| Crystal | Symmetry | Functional | Result |
|---|---|---|---|
| BrO4TbW | P-1 | r2SCAN | electron occupation of the 4p subshell per bromine atom 5.5; barycentre of the filled part of the Br 4p band referenced to the valence band edge Ev -1.30 eV |
| Li2Mo(PO4)2 | Cc | r2SCAN+U shifted to the HSE06 gap | n∞ 1.74; high-frequency dielectric constant ε∞ 3.01; refractive index at a wavelength of 589 nm 1.80; birefringence Δn at long wavelengths 0.096; birefringence at a wavelength of 589 nm 0.127; absorption threshold for vertical transitions at α = 1 μm⁻¹ 1.97 eV |